Nb₆InSn (Amm2, orthorhombic) / r²SCAN / interband ε2 (3 eV): 22 / interband ε2 (5 eV): 12
RbAc₅Te₈ (I-4, tetragonal) / r2SCAN+rVV10 / electrons per atom (filled shells, Rb 4p): 6.0 / band centre from the valence band top (filled shells, Rb 4p): -10.53 eV / electrons per atom (filled shells, Ac 6d): 1.9 / electrons per atom (filled shells, Ac 5f): 0.4 / band centre from the valence band top (filled shells, Ac 5f): -2.51 eV / electrons per atom (filled shells, Te 5s): 1.6
La₃Ti₄O₁₂ (Pnma, orthorhombic) / r2SCAN+U / magnetisation: 0.050 T
LiBi₂MnO₆ (R3, rhombohedral) / HSE / calculated least direct gap: 1.35 eV / calculated band gap with spin-orbit coupling: 1.29 eV
BiGaS₃ (Ama2, orthorhombic) / r2SCAN+rVV10 (remark: elastically unstable) / density: 4.87 g/cm³
Rb₂WO₂F₄ (C2/m, monoclinic) / r²SCAN / nearest neighbours (W–O): 1.81 Å / nearest neighbours (W–F): 1.92 Å / nearest neighbours (Rb–F): 2.98 Å
Rb₆NbI₁₂ (R-3, rhombohedral) / r2SCAN+rVV10 / electrons per atom (filled shells, Rb 4p): 6.0 / band centre from the Fermi level (filled shells, Rb 4p): -10.04 eV / electrons per atom (filled shells, Nb 4d): 3.8 / electrons per atom (filled shells, I 5p): 5.4 / band centre from the Fermi level (filled shells, I 5p): -1.34 eV
Nd3CuGeSe7 (P63) / r2SCAN+rVV10 / distance to the next valence band: 0.00 eV
ordered Hf₀.₂₅Ti₀.₇₅ (P6₃/mmc, hexagonal) / r²SCAN / quadrupole coupling size (Ti): 11.5 MHz / highest NQR line (Ti): 2.45 MHz
Ba2Pd3Si5 (Ibam) / r²SCAN / mean Bader basin volume (Ba): 23.6 Å³ / mean Bader basin volume (Pd): 21.0 Å³ / mean Bader basin volume (Si): 17.7 Å³
fibrous red P / r2SCAN+rVV10 / mean electron mass: 1.10 electron masses [experimental value: P (black phosphorus, Cmce): electron mass 0.12 m_e (single crystal, cyclotron mass, field perpendicular to bc plane, 10.4 meV, cyclotron resonance)]
Sc5Se4S (I4/m) / r²SCAN / bulk modulus: 86 GPa
CrSbS (P2₁3, cubic) / r2SCAN shifted to the HSE06 gap / direct absorption at 589 nm: 34 per μm / efficiency of an ideal solar cell 0.5 μm thick by direct absorption: 16.7 %
Ca₃MgO₄ (P4/mmm, tetragonal) / r²SCAN / mean electron mass: 0.67 electron masses
Ti₂Mo₂Ru (I4/mmm, tetragonal) / r²SCAN / energy of formation: -0.45 eV per atom
Ba₂InZrO₆ (P4/mmm, tetragonal) / r²SCAN / interband ε2 (3 eV): 0.06 / interband ε2 (5 eV): 0.53